{"compound": "ScTiGe4", "system": "(010)-oriented film, about 9 Å thick (on the ordered crystal's own axes), with Lu for the outermost Sc", "method": "DFT (PBEsol)", "mean distance to the nearest neighbour [Å]": 2.628, "height between the outermost atoms [Å]": 7.788, "distance from a replaced site to the nearest atom of the rest of the film [Å]": 2.786}
{"compound": "Mo2GaC", "system": "(10-10) film, about 8 Å thick, with Al for the outermost Ga", "method": "DFT (PBEsol)", "mean distance to the nearest neighbour [Å]": 2.207, "height between the outermost atoms [Å]": 6.670, "distance from a replaced site to the nearest atom of the rest of the film [Å]": 2.696}
{"compound": "LaTiIr2Ga(100) surface", "space_group": "I-4m2, #119", "system": "8.1 Å film", "method": "DFT (r2SCAN)", "mean distance to the nearest neighbour [Å]": 2.593, "distance between the film's outermost nuclei [Å]": 6.115, "shortest distance between two atoms [Å]": 2.429}
{"compound": "BaAl2Ti2O8(10-11) surface", "space_group": "P-3, #147", "system": "8.2 Å film", "method": "hybrid DFT (HSE06)", "mean distance to the nearest neighbour [Å]": 1.790, "distance between the film's outermost nuclei [Å]": 7.198, "shortest distance between two atoms [Å]": 1.668}
{"compound": "Ta2WMoC4(11-20) surface", "space_group": "P3m1, #156", "system": "7.4 Å film", "method": "DFT (r2SCAN)", "mean distance to the nearest neighbour [Å]": 2.115, "distance between the film's outermost nuclei [Å]": 5.859, "shortest distance between two atoms [Å]": 2.005}
{"compound": "Sc3TaNb2C6(010) surface", "space_group": "C2/m, #12", "system": "9.5 Å film", "method": "DFT (r2SCAN)", "mean distance to the nearest neighbour [Å]": 2.124, "distance between the film's outermost nuclei [Å]": 7.944, "shortest distance between two atoms [Å]": 2.040}
{"compound": "Hf2PSe2", "space_group": "R-3m, #166", "system": "2D sheet, 1 layer", "method": "r2SCAN+D3(BJ)", "mean distance to the nearest neighbour [Å]": 2.632, "height between the outermost atoms [Å]": 6.191, "lattice constant a [Å]": 3.698}
{"compound": "Na2CdGeO4(100) surface", "space_group": "I-4, #82", "system": "5.1 Å film", "method": "DFT (PBEsol)", "mean distance to the nearest neighbour [Å]": 1.918, "distance between the film's outermost nuclei [Å]": 3.590, "shortest distance between two atoms [Å]": 1.759}
{"compound": "MoFePtNi(100) surface", "space_group": "I-4m2, #119", "system": "5.4 Å film", "method": "DFT (r2SCAN)", "mean distance to the nearest neighbour [Å]": 2.567, "distance between the film's outermost nuclei [Å]": 3.716, "shortest distance between two atoms [Å]": 2.535}
{"compound": "ScMnGe(001) surface", "space_group": "I4/mmm, #139", "system": "13.4 Å film", "method": "DFT (PBEsol)", "mean distance to the nearest neighbour [Å]": 2.566, "distance between the film's outermost nuclei [Å]": 10.80, "shortest distance between two atoms [Å]": 2.486}
{"compound": "V4SbSe8(001) surface", "space_group": "F-43m, #216", "system": "5.1 Å film", "method": "DFT (r2SCAN)", "mean distance to the nearest neighbour [Å]": 2.448, "distance between the film's outermost nuclei [Å]": 3.089, "shortest distance between two atoms [Å]": 2.367}
{"compound": "LuBiO4(010) surface", "space_group": "P2/c, #13", "system": "10.8 Å film", "method": "DFT (r2SCAN)", "mean distance to the nearest neighbour [Å]": 2.068, "distance between the film's outermost nuclei [Å]": 10.45, "shortest distance between two atoms [Å]": 2.002}
{"compound": "CaPd4Sn2", "space_group": "I4/mcm", "system": "(101) surface, 14.5 Å film", "method": "DFT (r2SCAN)", "mean distance to the nearest neighbour [Å]": 2.703, "distance between the film's outermost nuclei [Å]": 13.95, "shortest distance between two atoms [Å]": 2.619}
{"compound": "Rh5NiAl4(110) surface", "space_group": "P4/mmm, #123", "system": "8.4 Å film", "method": "DFT (r2SCAN)", "mean distance to the nearest neighbour [Å]": 2.521, "distance between the film's outermost nuclei [Å]": 6.428, "shortest distance between two atoms [Å]": 2.462}
{"compound": "Mg3Hf3Zr(0001) surface", "space_group": "P63/m, #176", "system": "7.4 Å film", "method": "DFT (r2SCAN)", "mean distance to the nearest neighbour [Å]": 3.041, "distance between the film's outermost nuclei [Å]": 5.195, "shortest distance between two atoms [Å]": 2.940}
{"compound": "Ba2In3Bi2", "system": "(100)-oriented film, about 12 Å thick (on the ordered crystal's own axes), with As for the outermost Bi", "method": "DFT (PBEsol)", "mean distance to the nearest neighbour [Å]": 3.122, "height between the outermost atoms [Å]": 9.048, "distance from a replaced site to the nearest atom of the rest of the film [Å]": 2.960}
{"compound": "Hf2NbSnS8", "space_group": "P2/m, #10", "system": "2D sheet, 2 layers", "method": "r2SCAN+D3(BJ)", "mean distance to the nearest neighbour [Å]": 2.508, "height between the outermost atoms [Å]": 8.958, "mean spacing of the layers [Å]": 5.896}
{"compound": "Cu7Al3(110) surface", "space_group": "C2/m, #12", "system": "10.7 Å film", "method": "DFT (PBEsol)", "mean distance to the nearest neighbour [Å]": 2.480, "distance between the film's outermost nuclei [Å]": 9.616, "shortest distance between two atoms [Å]": 2.426}
{"compound": "MgZnS2(110) surface", "space_group": "Pmn21, #31", "system": "10.1 Å film", "method": "hybrid DFT (HSE06)", "mean distance to the nearest neighbour [Å]": 2.319, "distance between the film's outermost nuclei [Å]": 8.320, "shortest distance between two atoms [Å]": 2.211}
{"compound": "NbFeNi2", "space_group": "I4/mmm", "system": "(100) surface, 7.2 Å film", "method": "DFT (PBEsol)", "mean distance to the nearest neighbour [Å]": 2.445, "distance between the film's outermost nuclei [Å]": 5.480, "shortest distance between two atoms [Å]": 2.373}
{"compound": "Sc3In2Te6(110) surface", "space_group": "C2/m, #12", "system": "5.9 Å film", "method": "DFT (r2SCAN)", "mean distance to the nearest neighbour [Å]": 2.863, "distance between the film's outermost nuclei [Å]": 5.216, "shortest distance between two atoms [Å]": 2.798}
{"compound": "Ag2PbBr4(010) surface", "space_group": "C2/m, #12", "system": "11.2 Å film", "method": "DFT (PBEsol)", "mean distance to the nearest neighbour [Å]": 2.627, "distance between the film's outermost nuclei [Å]": 9.085, "shortest distance between two atoms [Å]": 2.497}
{"compound": "Na3NbSe4", "space_group": "I-43m", "system": "(001) surface, 18.4 Å film", "method": "hybrid DFT (HSE06)", "mean distance to the nearest neighbour [Å]": 2.641, "distance between the film's outermost nuclei [Å]": 17.87, "shortest distance between two atoms [Å]": 2.389}
{"compound": "SrPb2F6(001) surface", "space_group": "Immm, #71", "system": "12.4 Å film", "method": "hybrid DFT (HSE06)", "mean distance to the nearest neighbour [Å]": 2.450, "distance between the film's outermost nuclei [Å]": 10.14, "shortest distance between two atoms [Å]": 2.402}